When AuThGe (space group P6$_{3}$/mmc, hexagonal) is calculated with r²SCAN+rVV10, the heat of formation is -0.80 eV per atom. We ran PBEsol on Cu: the Cu(111) surface with 2 Si and 2 H added, structure 1fb0e6 and found that its energy referenced to the starting point is -0.41 eV. We ran r²SCAN (Freysoldt) on four-coordinate vacancy next to Al in the HfO$_{2}$ layer of a HfO$_{2}$ (4 nm)/SiO$_{2}$ (1.4 nm) stack and found that its log10 of the gate threshold voltage drift in mV is 1.65, its base-10 logarithm of the gate leakage current density in A·cm⁻² is -3.10 and its log₁₀ of the random telegraph signal (RTS) noise in µV is 3.33. Experiment gives Zn2P2S6 (C2/m) a density of 3.207 g/cm³ (monoclinic, calculated from X-ray cell). When Zn$_{2}$P$_{2}$S$_{6}$ (space group C2/m, monoclinic) is calculated with rev-vdW-DF2, the ρ is 3.22 g/cm3 and the energy relative to the most stable decomposition products is 5 meV/atom. When Pb$_{5}$Pt$_{3}$Cs$_{2}$ (space group P6/mmm, hexagonal) is calculated with DFT (r2SCAN), the ρ is 7.30 g/cm3, the energy relative to the most stable decomposition products is 124 meV/atom, the cohesive energy per atom is 3.48 eV per atom and the DOS at E$_{F}$ is 1.10 per eV per atom. When SiC: 4H-SiC with 3 Cl and 1 Si added, in charge state +2, structure 4f125a is calculated with PBEsol, the energy referenced to the starting point is 3.03 eV. We ran DFT (r2SCAN) on a tetragonal Ni$_{2}$BaAs$_{2}$(1 0 2) slab (spin-restricted) and found that its workfunction is 3.78 eV. When an AlRu$_{2}$La$_{2}$(0 1 3) slab (space group Immm, orthorhombic) is calculated with DFT (r2SCAN), the workfunction is 3.02 eV. We ran r²SCAN on Cu$_{2}$O:K ([K] = 10^15.1 cm⁻³, growth temperature 880 °C, anion share 0) and found that its log10 of the hole concentration in cm⁻³ is 20.26, its E$_{A}$ − E$_{V}$ is 0.145 eV and its log₁₀(compensating charge density/cm⁻³) is 16.11. When OsGa2 (space group Fddd) is calculated with r²SCAN+rVV10, the ρ is 13.04 g/cm3, the energy relative to the most stable decomposition products is 29 meV/atom and the cohesive energy per atom is 5.10 eV per atom. We ran PBE on Al$_{3}$Sc containing 5% silicon in place of aluminum and found that its anti-phase boundary (APB) energy on the primary slip plane is 523 mJ/m², its antiphase boundary energy γ$_{APB}$ in the cross-slip plane is 383 mJ/m² and its solute-induced change in lattice parameter is -0.341 %. When InLa$_{5}$N$_{4}$ (space group Cmmm, orthorhombic) is calculated with DFT (PBE), the ρ is 6.61 g/cm3, the energy relative to the most stable decomposition products is 69 meV/atom, the cohesive energy per atom is 5.53 eV per atom and the DOS at E$_{F}$ is 0.19 per eV per atom.